Sr3Ir8Ge7Si (P4mm) by r²SCAN -> shear modulus 51 GPa, modulus of elasticity in tension 131 GPa